Computed values

gas-phase reaction Si(CH3)3(N(CH3)2) + cyclo[CH2SiH2CH2SiH2] → Si(CH3)3(CH2SiH2CH2SiH2N(CH3)2), second reactant: a molecular model of a carbosilane ring of two Si; surface modeled: a low-k organosilicate by r2SCAN-D4//ωB97X-D3(BJ) (remark: not checked against measurements) => H(TS) − H(separated reactants) at 298 K on the singlet (S = 0) surface 136.6 kJ mol⁻¹